First-principles data

| Formula | Case | Method | Remark | Result |
|---|---|---|---|---|
| unpassivated Al(111) surface | reaction Cu(acac)2 → Cu(acac)* + acac* (dissociative adsorption), 1.10 nm² supercell | RPBE//r2SCAN+rVV10 | r2SCAN+rVV10 missed its lab check on barriers; a barrierless path may exist; a higher saddle may lie on the way; crowded by its periodic images; the saddle covers only a later part of the step; the saddle covers only part of the step | ΔE‡_rev 0.62 eV |
| hydroxylated monoclinic HfO2(-111), with 2.3 terminal OH and 2.3 bridging OH per nm² | reaction O-Si(OEt)3* + H2O → O-Si(OH)(OEt)2* + EtOH (co-reactant's ligand exchange; following O-H* + Si(OEt)4 → O-Si(OEt)3* + EtOH; the grafted Si is bonded to two O of the surface), 1.31 nm² cell | r2SCAN+rVV10 | this method missed its lab check on barriers; a higher saddle may lie on the way; other bonds change too; the barrier may be largely the molecule's release from another site | backward barrier from the adsorbed products 0.47 eV |